Relaxed structures from a DFT study of these cases:
- C on O's site with added H near the interface of amorphous Al2O3 on amorphous InGaZnO4
- C on O's site near the interface of amorphous Al2O3 on amorphous InGaZnO4

They can include metastable forms and reference structures, such as a clean host or a free molecule. Learned potentials proposed many of the starting structures, and made any amorphous part.

A periodic cell (Al52CGa20In20O157Zn20, charge +1, net moment 1 μB), relaxed in r2SCAN:
270
Lattice="11 0 0 0 11 0 0 0 25.6374" pbc="T T T"
O 0.201 9.965 0.197
Ga 8.389 3.374 0.326
O 7.438 9.206 0.293
In 2.428 3.71 0.41
Zn 3.551 0.608 0.687
Zn 6.684 10.92 0.708
C 4.601 6.027 0.937
O 1.585 7.899 1.02
In 3.745 8.041 0.951
In 9.348 8.974 1.087
O 8.218 4.992 1.235
Ga 6.349 5.062 1.23
O 3.594 5.359 1.232
O 5.929 3.15 1.264
In 0.353 6.258 1.291
O 3.092 2.199 1.708
O 9.257 2.48 1.678
O 3.332 9.975 1.688
O 0.494 0.867 1.802
Zn 1.432 9.815 1.839
Zn 0.109 2.799 1.859
O 0.999 4.432 2.171
O 5.734 0.21 2.367
O 9.759 7.32 2.467
O 8.822 10.425 2.554
Ga 5.861 2.011 2.655
O 6.437 5.604 3.11
Zn 8.514 5.742 3.124
O 4.479 7.806 3.054
Ga 10.369 0.222 3.155
Ga 2.909 1.991 3.529
O 1.18 6.682 3.507
O 0.415 9.639 3.499
Zn 8.912 2.784 3.586
In 4.342 9.915 3.633
O 7.247 1.947 3.838
O 4.666 2.626 3.951
Ga 1.413 4.841 3.986
Ga 10.809 7.872 3.957
Zn 5.099 4.662 4.168
Zn 3.028 7.093 4.151
O 2.919 0.34 4.28
O 1.595 2.964 4.3
O 9.45 4.457 4.311
In 7.541 10.873 4.344
In 6.151 7.365 4.42
O 10.121 1.379 4.547
O 3.264 5.156 4.532
O 6.105 9.424 4.619
O 8.067 6.864 5.077
O 3.015 8.752 5.124
Zn 1.6 10.059 5.054
Ga 5.731 2.351 5.62
Zn 0.122 2.891 5.648
O 6.279 4.118 5.632
O 10.77 8.022 5.734
O 8.908 10.059 5.702
O 0.904 4.911 5.855
O 6.681 0.886 6.068
In 8.385 4.921 6.052
O 5.095 6.744 6.149
In 2.801 4.067 6.431
O 4.111 2.314 6.595
In 8.807 8.195 6.717
In 9.879 0.508 6.807
Zn 0.378 6.493 6.806
O 0.945 10.703 6.764
In 3.934 8.239 6.967
Zn 2.745 0.876 7.055
O 9.7 2.646 7.053
O 1.486 2.532 7.156
O 4.2 10.343 7.337
Zn 5.703 5.362 7.446
O 9.519 6.214 7.445
O 1.839 7.619 7.63
O 7.062 8.756 7.832
In 6.415 10.777 7.778
O 7.462 4.457 7.882
Ga 0.893 9.229 7.908
O 4.012 4.495 8.07
O 8.439 0.399 8.392
O 10.173 8.885 8.471
O 6.031 1.879 8.641
In 8.05 2.555 8.556
Ga 4.362 2.685 8.566
In 0.25 3.067 8.782
O 3.298 1.144 9.082
Zn 8.593 5.52 9.085
O 4.219 8.286 9.095
Ga 3.875 10.183 9.236
O 10.922 1.051 9.33
O 5.932 6.08 9.331
O 1.966 9.721 9.383
Zn 2.269 7.564 9.614
O 9.477 3.819 9.678
In 6.325 8.119 9.681
O 5.654 10.405 9.915
Zn 1.614 0.531 10.011
O 1.683 3.891 10.027
Ga 9.997 7.92 10.071
O 8.329 7.075 10.245
In 9.358 0.193 10.392
O 4.516 3.378 10.419
Ga 4.68 5.25 10.355
O 0.484 6.923 10.395
Zn 5.994 1.372 10.567
O 7.921 1.72 10.662
O 3.181 6.35 10.799
Ga 2.852 2.992 11.217
O 9.753 9.358 11.254
O 2.135 1.369 11.639
In 1.19 5.319 11.609
In 9.15 3.024 11.707
O 3.4 9.326 11.806
Zn 7.487 6.343 11.972
Ga 4.213 7.479 11.982
O 5.905 8.436 11.985
O 5.405 5.895 12.052
O 5.156 1.218 12.27
O 10.984 3.618 12.301
Zn 5.045 10.307 12.271
O 10.058 0.995 12.438
O 8.111 4.634 12.463
O 2.778 4.169 12.609
Ga 0.852 1.24 12.916
Ga 9.79 8.929 13.044
O 8.3 7.767 13.249
Ga 2.277 9.123 13.275
Zn 4.334 4.85 13.424
O 0.53 8.283 13.395
O 3.217 7.357 13.504
O 0.517 5.611 13.623
Ga 5.936 2.011 13.682
O 7.8 2.193 13.749
Ga 6.679 8.455 13.778
O 1.471 10.747 13.836
O 5.859 3.813 14.042
Al 0.026 3.986 14.087
Al 7.712 4.08 14.083
O 6.269 10.212 14.055
O 0.674 2.317 14.373
O 9.489 10.011 14.501
Al 0.626 6.989 14.614
In 9.339 1.128 14.747
O 9.386 3.811 14.872
O 7.429 5.596 15.063
O 3.049 9.244 15.102
O 5.706 7.623 15.229
O 4.092 5.7 15.331
Al 3.596 7.516 15.304
O 5.332 1.462 15.387
O 10.18 7.276 15.569
Al 1.861 10.455 15.577
O 1.935 6.772 15.735
Al 6.204 10.947 15.655
O 3.029 3.378 15.763
Al 5.787 5.721 15.828
Al 9.781 9.02 15.948
O 0.654 4.251 15.973
Al 2.425 5.039 16.04
Al 8.631 6.522 16.023
Al 1.351 2.509 16.062
O 7.85 0.336 16.215
O 2.189 0.992 16.278
O 8.161 8.287 16.326
Al 4.576 2.782 16.374
O 0.39 9.704 16.363
O 10.479 1.894 16.573
Al 9.766 3.605 16.682
O 5.699 4.136 16.794
O 5.511 9.784 16.779
Al 6.484 8.244 16.907
O 8.924 5.199 17.199
O 8.04 2.863 17.258
O 3.923 7.679 17.271
O 6.632 6.415 17.375
Al 7.248 4.389 17.62
O 2.672 10.19 17.706
Al 7.891 1.193 17.759
O 2.479 5.204 17.818
Al 4.133 9.342 17.776
O 4.246 1.953 17.895
O 1.524 2.608 18.035
Al 2.596 1.07 18.101
Al 0.935 9.602 18.067
Al 2.688 6.874 18.293
O 10.316 3.576 18.494
O 6.462 0.595 18.636
Al 10.841 1.83 18.583
O 1.348 7.966 18.551
Al 1.168 4.311 18.689
O 6.724 8.539 18.686
O 10.201 9.142 18.669
O 0.818 0.238 18.811
O 9.273 0.87 18.809
O 0.151 5.769 19
Al 7.209 6.841 19.125
Al 9.459 5.082 19.226
O 7.463 4.787 19.341
O 8.944 6.867 19.325
Al 10.687 7.476 19.309
Al 5.063 1.569 19.434
O 4.501 9.409 19.564
Al 6.353 10.013 19.728
Al 9.477 10.363 19.7
O 3.288 0.922 19.88
O 3.438 6.728 19.905
O 5.938 6.461 20.324
O 0.438 1.983 20.399
O 5.891 2.913 20.433
O 1.955 4.244 20.37
O 7.974 10.139 20.495
Al 0.988 0.277 20.644
Al 4.787 7.814 20.626
Al 6.185 4.727 20.777
O 5.574 0.428 20.861
O 2.021 9.79 20.861
Al 3.721 10.5 20.912
O 9.756 4.733 20.961
Al 2.964 5.517 21.1
O 0.052 7.518 21.052
O 10.407 10.486 21.171
O 6.068 8.883 21.375
Al 1.32 2.996 21.481
Al 6.611 1.76 21.677
O 4.433 4.737 21.829
Al 0.058 5.78 21.795
Al 1.618 8.2 21.771
O 3.601 8.221 21.951
Al 7.464 9.638 22.087
O 8.223 2.444 22.177
O 1.801 6.319 22.158
O 7.198 4.96 22.286
Al 8.861 4.212 22.411
O 1.104 0.652 22.453
O 2.756 2.512 22.468
O 0.469 3.96 22.651
O 3.859 10.951 22.725
O 7.184 0.256 22.935
Al 4.186 3.373 22.937
Al 10.833 10.505 22.872
O 5.533 2.182 23.089
O 9.852 5.841 23.146
O 0.673 8.97 23.248
Al 2.539 0.944 23.315
O 8.313 8.66 23.268
Al 5.419 0.214 23.601
Al 4.262 8.32 23.553
Al 8.536 1.547 23.721
Al 6.607 5.675 23.81
O 5.476 7.038 23.868
Al 9.269 7.239 23.952
O 9.988 0.539 24.087
O 5.563 9.473 24.059
O 9.288 3.495 24.209
Al 0.032 3.968 24.328
Al 6.863 8.291 24.503
O 2.889 8.469 24.608
O 4.017 3.4 24.7
O 7.757 6.719 24.69
O 6.518 4.295 24.845
O 2.121 0.606 24.957
Al 1.071 8.552 24.978
Al 5.728 2.67 25.107
O 7.52 1.836 25.175
O 0.989 5.14 25.233
O 5.184 0.868 25.26
O 10.378 7.63 25.267
O 0.545 2.598 25.389
Al 0.414 0.775 25.551

A periodic cell (Al52CGa20In20O157Zn20, charge +4), relaxed in r2SCAN:
270
Lattice="11 0 0 0 11 0 0 0 25.6374" pbc="T T T"
Al 0.403 0.782 0.023
Ga 9.264 3.064 0.151
In 2.194 3.517 0.239
O 0.257 9.982 0.246
O 7.476 9.12 0.316
Zn 3.616 0.587 0.736
Zn 6.514 10.663 0.739
O 9.018 4.832 0.839
O 1.325 7.733 1.021
In 3.369 7.777 0.98
Ga 7.119 4.78 1.117
In 10.918 6.022 1.051
O 6.009 6.459 1.141
In 9.368 8.964 1.166
O 6.122 3.097 1.267
O 3.122 2.232 1.655
O 3.412 9.816 1.73
O 0.638 0.807 1.918
O 9.403 2.354 1.944
C 5.087 6.809 1.906
Zn 1.491 9.907 1.868
O 1.092 4.554 2.053
Zn 0.244 2.778 2.309
O 5.726 0.229 2.372
O 9.846 7.259 2.59
O 8.922 10.386 2.616
Ga 6.006 2.008 2.663
O 7.207 4.82 3.012
Ga 10.422 0.265 3.226
O 5.043 6.63 3.162
Zn 8.562 3.222 3.411
Ga 2.971 2.044 3.474
O 0.521 9.622 3.53
Zn 8.641 6.028 3.594
O 1.625 6.76 3.616
In 4.442 10.07 3.661
O 4.738 2.594 3.9
Ga 1.631 4.893 3.856
Ga 0.146 7.814 3.88
O 7.309 1.884 3.961
O 1.468 2.95 4.01
Zn 5.47 4.66 4.069
O 6.263 9.168 4.064
O 2.958 0.393 4.257
In 7.618 10.801 4.311
O 9.607 4.417 4.512
O 3.473 4.894 4.495
Zn 3.408 6.876 4.501
O 10.262 1.239 4.744
O 3.318 8.749 4.993
Zn 1.75 10.024 5.023
O 8.011 6.704 5.351
Zn 0.027 3.006 5.489
Ga 5.673 2.236 5.572
In 6.331 7.832 5.561
O 10.825 7.866 5.647
O 6.311 4.001 5.734
O 1.07 4.906 5.738
O 6.201 0.491 5.792
O 8.848 9.989 5.787
O 4.791 6.676 6.246
In 8.501 4.692 6.262
In 2.844 3.966 6.384
O 4.077 2.221 6.593
O 1.003 10.59 6.716
In 9.956 0.532 6.771
Zn 0.454 6.383 6.766
In 9.045 8.122 6.774
O 1.405 2.492 7.028
O 9.602 2.757 7.035
Zn 2.689 0.836 7.088
In 3.708 8.231 7.137
O 4.065 10.274 7.418
Zn 5.661 5.199 7.486
O 9.65 6.12 7.539
O 6.914 8.604 7.522
O 1.753 7.621 7.681
In 6.359 10.762 7.714
O 7.437 4.466 8.035
Ga 0.856 9.259 7.984
O 3.958 4.407 8.063
O 8.383 0.387 8.249
O 10.124 8.889 8.498
O 6.01 1.816 8.565
In 8.026 2.535 8.607
Ga 4.343 2.629 8.588
In 0.242 3.058 8.706
O 10.906 0.959 9.037
O 3.282 1.099 9.126
Zn 8.675 5.466 9.19
O 4.133 8.279 9.219
O 5.794 6.111 9.262
Ga 3.829 10.163 9.375
O 1.873 9.707 9.469
In 6.273 8.1 9.646
O 9.514 3.752 9.716
Zn 2.155 7.576 9.732
O 5.754 10.308 9.763
Zn 1.527 0.567 10.007
O 1.653 3.843 9.998
Ga 9.932 7.89 10.11
In 9.369 0.161 10.248
O 8.235 7.09 10.186
O 4.512 3.371 10.406
Ga 4.628 5.249 10.361
O 0.393 6.863 10.383
Zn 6.017 1.235 10.535
O 7.902 1.667 10.593
O 3.115 6.325 10.823
Ga 2.855 2.979 11.205
O 9.64 9.35 11.2
O 2.111 1.374 11.609
In 1.137 5.253 11.597
In 9.122 2.937 11.741
O 3.393 9.422 11.732
Ga 4.196 7.502 11.948
O 5.379 5.912 12.021
Zn 7.45 6.362 12.004
O 5.867 8.465 11.993
O 10.105 0.957 12.105
O 5.178 1.196 12.23
O 10.999 3.515 12.333
O 8.141 4.647 12.413
Zn 4.973 10.315 12.467
O 2.752 4.152 12.6
Ga 0.769 1.313 12.846
Ga 9.737 9.023 13.011
O 8.27 7.814 13.228
Ga 2.225 9.194 13.204
O 0.475 8.343 13.297
Zn 4.315 4.841 13.412
O 3.172 7.456 13.438
O 0.351 5.637 13.53
Ga 5.969 2.003 13.642
O 7.853 2.188 13.681
Ga 6.654 8.479 13.793
O 1.411 10.807 13.759
O 5.867 3.805 13.947
Al 7.679 4.132 14.04
Al 10.935 4.002 14.091
O 6.239 10.243 14.087
O 0.402 2.209 14.413
Al 0.548 7.03 14.5
O 9.434 10.11 14.466
In 9.327 1.21 14.892
O 9.301 3.866 14.889
O 7.352 5.663 14.998
O 2.989 9.318 15.048
O 5.646 7.678 15.222
O 4.037 5.746 15.266
Al 3.521 7.581 15.252
O 5.319 1.511 15.353
O 10.13 7.349 15.489
Al 1.78 10.515 15.5
O 1.867 6.806 15.599
Al 6.176 0.001 15.686
O 2.968 3.415 15.733
Al 5.72 5.796 15.807
O 0.612 4.281 15.854
Al 8.591 6.576 15.934
Al 9.723 9.08 15.903
Al 2.352 5.089 15.971
Al 1.276 2.547 16.064
O 7.816 0.406 16.268
O 2.111 1.026 16.255
Al 4.52 2.815 16.344
O 8.102 8.332 16.271
O 0.321 9.783 16.321
O 10.416 1.999 16.665
Al 9.691 3.701 16.701
O 5.644 4.184 16.738
O 5.474 9.833 16.792
Al 6.443 8.29 16.904
O 8.87 5.291 17.148
O 3.827 7.748 17.206
O 7.995 2.953 17.285
O 6.554 6.456 17.369
Al 7.182 4.484 17.589
O 2.291 5.323 17.745
O 2.604 10.229 17.724
Al 7.836 1.289 17.81
Al 4.075 9.397 17.759
O 4.178 1.97 17.861
O 1.482 2.675 18.006
Al 0.859 9.671 18.03
Al 2.522 1.103 18.083
Al 2.628 6.955 18.261
O 10.32 3.743 18.5
O 1.211 7.972 18.457
Al 10.802 1.93 18.59
O 10.123 9.249 18.64
O 6.402 0.668 18.655
O 6.706 8.578 18.682
O 0.757 0.316 18.793
Al 1.192 4.345 18.756
O 9.223 1.012 18.863
Al 7.174 6.878 19.116
O 7.4 4.846 19.324
Al 9.377 5.109 19.329
O 8.939 6.889 19.256
Al 10.613 7.603 19.317
Al 4.966 1.622 19.42
O 0.205 5.77 19.524
O 4.476 9.472 19.543
Al 6.315 10.069 19.702
Al 9.453 10.48 19.702
O 3.48 6.806 19.817
O 3.206 0.978 19.898
O 2.255 4.189 20.227
O 0.469 2.099 20.387
O 5.783 2.963 20.429
O 5.94 6.524 20.369
O 7.938 10.223 20.478
Al 0.997 0.374 20.624
Al 4.769 7.886 20.614
Al 6.087 4.772 20.778
O 1.996 9.859 20.843
O 5.476 0.471 20.872
Al 3.699 10.54 20.936
Al 3.005 5.585 21.02
O 10.937 7.791 21.032
O 9.503 4.818 21.074
O 10.398 10.613 21.155
Al 1.492 3.076 21.383
O 6.036 8.944 21.366
Al 0.068 5.93 21.458
Al 6.448 1.796 21.668
Al 1.566 8.302 21.727
O 4.413 4.83 21.881
O 1.806 6.494 21.904
O 3.608 8.34 21.962
Al 7.441 9.658 22.041
O 8.137 2.253 22.096
Al 8.644 3.955 22.297
O 0.673 4.249 22.321
O 7.068 4.826 22.308
O 1.122 0.702 22.462
O 2.789 2.58 22.526
Al 10.856 10.542 22.839
O 3.833 10.992 22.802
O 7.075 0.183 22.992
Al 4.185 3.481 23.034
O 10.31 6.213 23.119
O 5.542 2.27 23.172
O 8.278 8.736 23.243
Al 2.528 1.027 23.345
O 0.683 9.021 23.28
Al 8.436 1.286 23.612
Al 4.222 8.297 23.588
Al 5.376 0.168 23.683
Al 10.946 4.691 23.8
Al 6.588 5.678 23.795
Al 9.291 7.377 23.829
O 9.444 3.757 23.882
O 5.462 7.045 23.882
O 9.93 0.438 24.054
O 5.481 9.448 24.213
O 7.825 6.704 24.517
Al 6.847 8.251 24.503
O 2.834 8.331 24.684
O 4.011 3.489 24.798
O 2.125 0.862 25.038
O 6.51 4.421 24.962
Al 0.964 8.517 24.996
O 7.785 1.998 25.083
Al 5.897 2.713 25.136
O 1.025 5.105 25.097
O 5.302 0.892 25.325
O 10.235 7.712 25.296
O 0.146 2.547 25.589

A periodic cell (Al52CGa20In20O157Zn20, charge +6), relaxed in r2SCAN:
270
Lattice="11 0 0 0 11 0 0 0 25.6374" pbc="T T T"
Ga 9.431 2.875 0.086
In 2.079 3.399 0.19
Al 0.941 0.678 0.337
O 1.063 9.93 0.338
O 1.524 7.315 0.624
Zn 3.89 0.886 0.829
O 7.056 8.63 0.838
O 9.116 4.641 0.853
In 10.873 5.985 0.991
Ga 7.238 4.579 1.081
O 6.313 2.908 1.24
In 9.056 8.719 1.311
O 4.264 6.197 1.359
O 3.181 2.47 1.715
O 9.535 2.147 1.872
O 4.026 8.39 1.876
Zn 1.957 8.769 1.854
O 1.034 4.531 2.022
Zn 5.795 9.495 1.982
O 1 0.9 2.122
C 4.412 7.164 2.156
O 4.952 0.177 2.374
Zn 0.256 2.776 2.396
Ga 5.875 1.798 2.56
O 9.857 7.132 2.613
O 6.953 5.232 2.734
O 9.122 10.201 2.68
Ga 10.691 0.091 3.111
O 4.958 6.957 3.312
O 0.763 9.444 3.332
Ga 2.91 2.005 3.486
Zn 8.81 2.738 3.517
Zn 8.602 5.842 3.483
O 1.639 6.825 3.509
O 7.282 1.662 3.697
Ga 1.675 4.931 3.749
Zn 5.395 4.722 3.83
O 4.734 2.557 3.859
Ga 0.097 7.752 3.906
O 1.454 2.997 4.07
O 6.282 9.408 4.057
O 9.504 4.275 4.409
O 3.475 4.943 4.426
In 7.931 10.835 4.365
O 2.838 0.526 4.62
O 10.1 1.097 4.576
Zn 3.346 6.93 4.563
In 4.603 10.492 4.904
Zn 1.681 9.907 4.998
O 3.296 8.769 5.145
O 8.083 6.723 5.222
In 6.348 7.758 5.317
Ga 5.657 2.388 5.532
Zn 0.026 3.169 5.521
O 6.405 4.059 5.485
O 1.062 5.038 5.637
O 10.847 7.984 5.662
O 6.242 0.62 5.762
O 8.839 10.034 5.982
In 8.442 4.705 6.18
O 4.864 6.663 6.209
In 2.84 4.08 6.329
O 4.074 2.31 6.536
O 1.003 10.628 6.681
In 10.032 0.609 6.807
Zn 0.457 6.443 6.784
In 9.007 8.102 6.806
Zn 2.542 1.013 6.92
O 9.569 2.775 6.94
O 1.359 2.653 7.013
In 3.777 8.129 7.198
O 4.319 10.229 7.171
O 6.904 8.563 7.41
Zn 5.659 5.329 7.536
O 9.635 6.103 7.46
O 1.779 7.621 7.69
In 6.554 10.746 7.676
Ga 0.872 9.26 7.933
O 3.972 4.468 7.993
O 7.392 4.512 7.963
O 8.455 0.461 8.276
O 6.034 1.847 8.504
Ga 4.375 2.684 8.521
O 10.157 8.885 8.483
In 8.024 2.598 8.596
In 0.259 3.14 8.765
O 3.287 1.106 8.915
O 10.954 1.031 9.011
Zn 8.632 5.526 9.14
Ga 3.924 10.282 9.141
O 4.17 8.394 9.207
O 5.793 6.179 9.307
O 1.959 9.773 9.348
O 9.492 3.821 9.668
In 6.29 8.166 9.704
O 5.806 10.374 9.677
Zn 2.179 7.728 9.813
Zn 1.591 0.585 9.966
O 1.686 3.929 9.997
Ga 9.954 7.941 10.126
O 8.255 7.143 10.157
In 9.416 0.237 10.266
O 4.514 3.413 10.341
Ga 4.648 5.298 10.425
O 0.431 6.944 10.408
Zn 6.047 1.271 10.513
O 7.919 1.733 10.577
O 3.144 6.406 10.818
Ga 2.875 3.04 11.195
O 9.664 9.412 11.196
O 2.131 1.424 11.557
In 1.171 5.332 11.623
In 9.125 2.997 11.75
O 3.351 9.419 11.775
Zn 7.462 6.412 12.029
Ga 4.192 7.556 11.992
O 5.856 8.535 11.961
O 10.135 1.03 12.088
O 5.394 5.968 12.058
O 5.175 1.244 12.191
O 0.01 3.583 12.313
O 8.145 4.698 12.409
Zn 4.896 10.378 12.475
O 2.793 4.214 12.574
Ga 0.802 1.36 12.833
Ga 9.739 9.069 13.013
O 8.256 7.881 13.198
Ga 2.2 9.207 13.234
O 0.462 8.368 13.314
Zn 4.318 4.898 13.46
O 3.153 7.452 13.467
Ga 5.966 2.042 13.621
O 7.853 2.224 13.647
O 0.395 5.667 13.562
O 1.407 10.85 13.747
Ga 6.646 8.549 13.781
O 5.871 3.842 13.933
Al 7.676 4.175 14.038
Al 10.938 4.036 14.092
O 6.197 10.302 14.074
O 0.42 2.254 14.402
Al 0.546 7.066 14.533
O 9.439 10.163 14.455
In 9.321 1.262 14.881
O 9.298 3.887 14.874
O 7.35 5.713 14.988
O 2.958 9.348 15.059
O 5.638 7.734 15.206
O 5.308 1.566 15.335
O 4.036 5.784 15.292
Al 3.515 7.616 15.269
O 10.118 7.393 15.497
Al 1.754 10.559 15.492
O 1.86 6.844 15.642
Al 6.16 0.059 15.677
O 2.952 3.449 15.724
Al 5.725 5.844 15.814
O 0.583 4.304 15.878
Al 8.578 6.623 15.943
Al 9.717 9.132 15.898
Al 2.335 5.116 15.981
Al 1.269 2.571 16.077
O 7.81 0.446 16.247
O 8.092 8.391 16.241
O 2.107 1.049 16.271
Al 4.513 2.863 16.341
O 0.309 9.833 16.335
O 10.396 2.017 16.669
Al 9.705 3.745 16.696
O 5.65 4.229 16.736
O 5.466 9.896 16.801
Al 6.439 8.351 16.876
O 8.864 5.327 17.141
O 3.833 7.795 17.198
O 8.009 2.993 17.268
O 6.561 6.527 17.357
Al 7.188 4.509 17.59
O 2.269 5.346 17.747
Al 7.875 1.338 17.779
Al 4.075 9.433 17.767
O 2.612 10.264 17.791
O 4.167 2.021 17.858
O 1.46 2.706 18.011
Al 2.51 1.141 18.102
Al 0.84 9.726 18.052
Al 2.596 6.993 18.206
O 1.188 8.012 18.437
O 10.294 3.759 18.52
O 6.416 0.774 18.615
Al 10.777 1.944 18.611
O 6.749 8.67 18.654
O 10.099 9.292 18.664
O 0.76 0.374 18.798
Al 1.17 4.369 18.756
O 9.186 0.99 18.908
Al 7.188 6.951 19.081
O 8.938 6.92 19.243
O 7.385 4.878 19.325
Al 9.362 5.137 19.345
Al 10.605 7.636 19.299
Al 4.947 1.712 19.425
O 0.186 5.797 19.527
O 4.574 9.499 19.575
Al 6.343 10.229 19.552
O 3.476 6.833 19.744
Al 9.362 10.446 19.772
O 3.224 1.036 19.91
O 2.251 4.209 20.211
O 5.973 6.623 20.342
O 0.458 2.133 20.428
O 5.723 3.026 20.465
Al 0.963 0.416 20.64
Al 4.731 7.901 20.586
O 7.826 10.056 20.583
O 5.489 0.494 20.835
Al 6.08 4.85 20.773
O 1.981 9.938 20.828
Al 2.963 5.646 20.947
Al 3.701 10.577 20.919
O 10.931 7.836 21.013
O 9.472 4.871 21.102
O 10.384 10.652 21.15
Al 1.496 3.126 21.391
Al 0.034 5.999 21.452
Al 1.576 8.336 21.701
Al 6.314 1.863 21.754
O 4.402 4.981 21.809
O 3.48 8.346 21.826
O 1.776 6.508 21.896
O 5.782 8.772 21.899
O 8.059 2.242 22.078
Al 7.273 9.601 22.184
Al 8.62 3.929 22.282
O 0.655 4.315 22.288
O 7.07 4.876 22.326
O 2.823 2.643 22.54
O 1.134 0.711 22.551
Al 10.853 10.528 22.83
O 3.892 10.979 22.827
O 6.902 0.212 23.005
Al 4.131 3.71 23.02
O 5.524 2.606 23.239
O 10.279 6.329 23.177
Al 2.604 1.073 23.326
Al 4.421 8.377 23.312
O 0.686 9.017 23.253
Al 8.398 1.164 23.504
O 8.08 8.739 23.48
Al 10.89 4.758 23.731
Al 6.619 5.652 23.843
Al 5.345 0.018 23.882
O 9.71 0.162 23.924
O 9.462 3.771 23.858
O 5.375 6.932 24.031
Al 9.23 7.449 23.952
O 2.931 8.152 24.356
O 5.427 9.382 24.455
O 3.586 4.323 24.62
O 7.806 6.657 24.685
Al 6.716 8.165 24.758
Al 1.193 8.535 24.886
O 7.927 2.001 24.965
O 6.436 4.415 25.04
O 2.464 1.128 25.092
Al 6.233 2.597 25.062
O 0.972 5.036 25.055
In 3.165 6.291 25.143
O 5.318 1.068 25.246
O 10.164 7.904 25.411
O 0.236 2.272 25.522
